Computed values

1. Si DB with three Si nearest neighbours near the interface of Si(001)/SiO2/HfO2, 0.6 Å into the Si from interface 4, the lower (001) face of Si against SiO2, total charge 0, reaction: Si-H → bare Si + H on a nearby anion: HISS (remark: one path at one site in one model; the same calculation in HSE06 missed its lab check) activation barrier in the forward direction 2.43 eV
2. substitutional fluorine impurity (F_O) in an amorphous oxide of In and Zn in the atomic ratio 1:5, charge +1, as a fluoride ion, with F bonded to Zn at 2.03 Å, Zn at 2.07 Å, Zn at 2.17 Å, Zn at 2.38 Å: DFT (r2SCAN) (remark: a learned potential made the glass) harmonic wavenumber of the highest localised defect vibration (host immobilised) 327 cm-1, net atomic charge of that F from Bader analysis -0.80 e
3. the gas-phase dissociative ionization e⁻ + Rh(CO)2(NO) → Rh(CO)2⁺ + NO + 2 e⁻: CCSD(T)//ωB97X-D3(BJ) (remark: not checked against measurements; a large triples correction; a ground state's spin is unsure) thermodynamic threshold (T = 0 K) 9.88 eV
4. the gas-phase oxidative addition PtCl2(CO) + N2H4 → Pt(NH2)2Cl2(CO): ωB97M-V//ωB97X-D3(BJ) (remark: this method missed its lab check on transition metals' reaction enthalpies) 298 K reaction enthalpy -25.2 kJ/mol, reaction free energy ΔG at 100 °C and 1 bar 36.2 kJ/mol, reaction free energy ΔG at 200 °C and 1 bar 52.3 kJ/mol, reaction free energy ΔG at 300 °C and 1 bar 68.1 kJ/mol, reaction free energy ΔG at 400 °C and 1 bar 83.5 kJ/mol
5. reaction Mo((CH3)3CN)2(N(CH3)2)* → Mo((CH3)3CN)2* + N(CH3)2* on Si-terminated Mo3Si(110): optB88-vdW//rev-vdW-DF2 (remark: the same calculation in rev-vdW-DF2 missed its lab check) activation energy from the adsorbed reactant 0.55 eV
6. Co_4 adsorbed on the (2×2) O(hcp)/Ru(0001) surface at 0.25 ML O coverage, lowest form found, unreacted with the surface: RPBE (remark: the same calculation in r2SCAN+rVV10 missed its lab check; a larger cell may hold a lower, longer shape; rests on an intact structure that is metastable against reacting with the surface) average adatom–adatom binding energy per atom of the cluster, isolated-adatom reference (positive = attractive) 0.62 eV, reaction energy for cluster(N) → cluster(N−1) + isolated adatom, all adsorbed 0.74 eV, E_f/atom, referenced to the bulk metal 0.93 eV, per-atom atomization energy of the supported cluster, to free atoms and the bare surface 3.42 eV, splitting energy into 2-atom + 2-atom adsorbed clusters 1.48 eV
7. alpha-ThSi2-type LaSi2 in I41/amd, r2SCAN structure: HSE06 + Boltzmann transport with a constant mean free path (remark: the same calculation in r2SCAN missed its lab check) low-field Hall coefficient R0 for H ∥ a at T = 295 K -2.40 ×10⁻¹⁰ m³/C, low-field ordinary Hall coefficient RH at 295 K for B ∥ c 2.15 ×10⁻¹⁰ m³/C, 295 K ordinary Hall coeff. (low field, avg. over directions, − for electrons, + for holes) -0.885 ×10⁻¹⁰ m³/C
8. C2H4* → CH2CH* + H* on Al/Sc-terminated Al3Sc(111): RPBE//rev-vdW-DF2 activation energy from the adsorbed reactant 1.09 eV, ETS − E(gas-phase reactant) 0.83 eV
9. Ru ad-cluster of 5 atoms on Co(0001), lowest flat-lying form: RPBE r_min(Ru-Ru) within the cluster 2.38 Å, shortest adsorbate–Co(surface) distance 2.37 Å, cluster charge by Bader (QTAIM) partitioning -0.50 e, Σm_Hirshfeld over the cluster atoms (spin only) 3.0 μB, adhesion energy relative to the free cluster frozen in its supported geometry (positive = bound) 11.16 eV
10. H-containing amorphous SiOCN (11 at.% H, simulated as Si40O40N18C10H14), reaction Si-C + H2 → Si-H + H-C of one molecule with one Si-C bond, at one 1.83 Å bond picked as typical, with the attacked Si bonded to 1 O, 1 N and 2 C, and the leaving C to 4 Si at angles of 105°, 107° and 117° to the bond: r2SCAN+rVV10 (remark: this method missed its lab check on reaction energies; the glass is a bond-switching model) ΔrG at 25 °C and gas partial pressures of 1 bar each 1.26 eV, ΔrG at 400 °C and gas partial pressures of 1 bar each 1.76 eV, ΔrG at 900 °C and gas partial pressures of 1 bar each 2.43 eV
11. amorphous SiO2 with 4.1 OH per nm², reaction [C2H2N3]* + Ru(EtCp)2 → EtCp* + [C2H2N3]Ru(EtCp) (Ru(EtCp)2 = bis(ethylcyclopentadienyl)ruthenium) at a full inhibitor layer of 1,2,4-triazole (bound by triazole + OH* → C2H2N3* + H2O; 3.4 per nm²), less one molecule per cell,, 1.45 nm² cell: rev-vdW-DF2//r2SCAN+rVV10 (remark: not checked against measurements; one patch of a glass that a learned potential made; the by-product is still bonded; the slab has a lower form) energy of reaction for forming the intermediate from isolated reactants (by-product not yet released) 1.28 eV
12. GeH4 on free-standing monolayer MoS2 with 1/16 of the top-layer S atoms removed, coverage 0.72 per nm², intact: HSE06-D3//r2SCAN+rVV10 (remark: not checked against measurements) adsorption energy, negative when adsorption is favourable -0.37 eV
13. MoP in P-6m2, free-standing [0001] nanowire (d = 0.48 nm), 4 atoms per repeat, as Mo2P2: PBEsol on rescaled r2SCAN geometries (remark: this method missed its lab check on elements' work functions; partly reconstructed from the ideal cut; counted from a Fermi level inside its gap) WF 3.84 eV
14. gaseous RuF2: PBE0-D3(BJ) (remark: spin-orbit coupling is treated only roughly) Ru-F internuclear separation (center-ligand) 1.870 Å, q(Ru) of the central atom, IAO 1.19 e, central-atom Ru charge from Bader charge analysis 1.31 e
15. gas-phase oxidative addition Rh(EtCp) + HCl → RhH(EtCp)Cl: CCSD(T)//ωB97X-D3(BJ) (remark: the same calculation in ωB97M-V missed its lab check on transition metals' reaction enthalpies) 298 K reaction enthalpy -223.9 kJ/mol
16. Hf-substituted perovskite SrTiO3 (1 Hf on Ti sites per 4 formula units), (001) film at +3% biaxial strain, space group P2: DFT (PBEsol) (remark: not checked against measurements; for one orientation of the dopants; its symmetry isn't settled) lowest zone-centre optical mode frequency (20-atom cell, LO–TO splitting neglected) 14 cm-1, highest optic-mode wavenumber at the Brillouin-zone centre (cell of 20 atoms, LO–TO splitting omitted) 816 cm-1
17. amorphous Si3N4 with 4.3 NH2 and 4.3 NH per nm², reaction RuO4 → RuO4* (in which the surface's Si-N bond parts) at a full inhibitor layer of butyltrihydroxysilane (bound by Si(nBu)(OH)3 + NH2* → SiC4H11O3* + NH3; 3.4 per nm²), 1.16 nm² cell, gas at 10 Pa: transition-state theory on optB88-vdW//r2SCAN+rVV10 (remark: not checked against measurements; a structure isn't fully relaxed; from a constrained structure, not a true saddle; its edge-sharing tetrahedra may be unusually reactive; its electronic state is in doubt; one patch of a glass that a learned potential made; the final products' energy is unknown; the slab has a lower form; with estimated vibrations) log10 of the site-normalised net rate (s⁻¹) at 150 °C, parallel reactions not considered -33.8, log10 of the site-normalised net rate (s⁻¹) at 250 °C, parallel reactions not considered -27.1, log10 of the site-normalised net rate (s⁻¹) at 350 °C, parallel reactions not considered -22.5
18. Cu in Fm-3m, γ-line for a rigid shift of 1/2[1-10] on the (111) plane: PBEsol on r2SCAN geometries (remark: not checked against measurements) γus (normal and lateral relaxation) 191 mJ/m²
19. reaction TaCl4I(g) + e⁻ → TaCl3I⁻(g) + Cl(g): PBE0-D3(BJ)//ωB97X-D3(BJ) (remark: not checked against measurements) thermodynamic threshold (T = 0 K) 1.61 eV
20. bare TiN(100) surface, C atom (bonded to 2 H and 2 C; one of 2 alike) of intact adsorbed trimethyl(pyrrolidino)silane, coverage 0.86 per nm²: r2SCAN on r2SCAN+rVV10 geometries ground-state Bader charge of C 0.06 e
21. gas-phase dissociative electron attachment e⁻ + TiEtCl → TiEt + Cl⁻: B2GP-PLYP-D3(BJ)//ωB97X-D3(BJ) (remark: not checked against measurements) thermodynamic threshold (T = 0 K) 1.55 eV
22. amorphous Al2O3 film surface with an areal OH density of 7.2/nm², MoO2Cl2 adsorbed on a full inhibitor layer of HCOOH (bound by HCOOH + OH* → CHO2* + H2O; 4.5 per nm²), less one molecule per cell,, 1.11 nm² cell, gas at 10 Pa: transition-state theory on r2SCAN+rVV10 (remark: not checked against measurements; one patch of a glass that a learned potential made; the slab has a lower form; with estimated vibrations) log₁₀ of the equilibrium fractional surface coverage of the undissociated molecule at 400 °C, reactions excluded -7.4
23. initially clean Si(100)-p(2×2) buckled-dimer surface with F at a coverage of 13.5 × 10¹⁴ cm⁻², one impact of a neutral 25 eV Ar atom, incident along the normal, aimed at a point 0.1 Å from the middle of the widest gap between the top atoms, on a line that passes 1.44 Å from F 0.5 Å below the top and 0.89 Å from Si 3.5 Å below the top, slab at 0 K, at the moment of the greatest force on the projectile: PBEsol on r2SCAN geometries (remark: not checked against measurements; one trajectory, not a mean) potential energy change ΔE_pot from the resting slab and far-off projectile 13.22 eV
24. isolated neutral O–Os atom pair, lowest electronic state found, relative to the separate atoms: scalar-relativistic r2SCAN (remark: not checked against measurements) pair interaction energy at an interatomic distance of 0.5 Å 896.0 eV, pair interaction energy at an interatomic distance of 0.6 Å 485.1 eV, pair interaction energy at an interatomic distance of 0.7 Å 264.8 eV
25. monoclinic HfO2 in P21/c, interstitial Au, charge +2, spin 1/2, about Ci symmetry, nucleus: O with 3 Hf at 2.03 to 2.14 Å, 4.75 Å from the atom with the most spin, mean of 2 alike: PBEsol on HSE06 geometries (remark: this charge is never the stable one) ¹⁷O isotropic hyperfine coupling constant -2.48 MHz, ¹⁷O anisotropic hfi parameter (A∥ − a)/2 -1.52 MHz, ¹⁷O nuclear quadrupole coupling e²Qq/h 0.49 MHz, Voronoi spin population of the atom 0.010 electrons
26. β-ZrF4(100), reaction Zr* + 4 F* + 2 Al(CH3)3(g) → Zr vacancy + ZrF2(CH3)2(g) + 2 AlF(CH3)2(g) at a top Zr atom (originally bonded to 6 F), 1.54 nm² cell: r2SCAN+rVV10 (remark: this method missed its lab check on which materials etch) ΔE_rxn per atom removed (overall reaction) 3.98 eV
27. self-supporting (112)-cut sheet of tetragonal anatase (I41/amd) TiO2 made up of 3 layers of cations, bare: HSE06 on r2SCAN+rVV10 geometries (remark: not checked against measurements; the k-mesh can miss a band edge) E_vac − E_VBM averaged over both surfaces 9.02 eV, average electron affinity (EA) of the top and bottom surfaces 4.76 eV, calculated band gap (counting any surface states) 4.3 eV
28. diffusion of Ni along the fcc Ag Σ5 (310)[001] symmetric tilt GB: DFT (r2SCAN) (remark: this method missed its lab check) [001] diffusion activation energy, migration plus any defect formation 0.66 eV, [1-30] diffusion activation energy, migration plus any defect formation 0.99 eV, activation energy difference relative to bulk diffusion, along the easiest direction -0.98 eV, Qgb − Qv + E_seg (minimum over directions, E_seg < 0 for segregation) -1.28 eV
29. single Ge atom adsorbed on Ir(111): transition-state theory on PBEsol with r2SCAN+rVV10's prefactor (remark: the same calculation in r2SCAN+rVV10 missed its lab check on barriers) single-path hopping rate in the most favourable direction at 25 °C 1.2e+09 s⁻¹, single-path hopping rate in the most favourable direction at 100 °C 5.5e+09 s⁻¹, single-path hopping rate in the most favourable direction at 250 °C 3.1e+10 s⁻¹, single-path hopping rate in the most favourable direction at 400 °C 8.3e+10 s⁻¹
30. amorphous Ga-Zn-O with Ga:Zn = 2:1, Ga atom (bonded to 4 O; 3.98 Å from the defect) at interstitial H (charge +1; as a hydroxyl; nearest metals Ga at 2.2 Å, Ga at 2.3 Å, Ga at 2.6 Å, Ga at 2.8 Å and Ga at 3.4 Å): DFT (r2SCAN) (remark: such values missed their lab check; a learned potential made the glass) ⁷¹Ga quadrupole coupling constant (C_Q) -10.6 MHz, EFG asymmetry parameter η 0.87
31. P63mc ZnO containing 1.2×10²¹ cm⁻³ of In_Zn substitutional defects (2.78% of Zn sites), periodic array of neutral dopants, at the undoped r2SCAN lattice, no spin-orbit coupling: LAK on r2SCAN geometries (remark: not checked against measurements) Fermi level relative to the conduction band minimum 1.152 eV
32. gas-phase reaction RuHF2 → RuF + HF: r2SCAN-D4//PBE0-D3(BJ) (remark: not checked against measurements; the saddle lies below the separated products) HTS − H_reactants at 298 K, single step 151.5 kJ/mol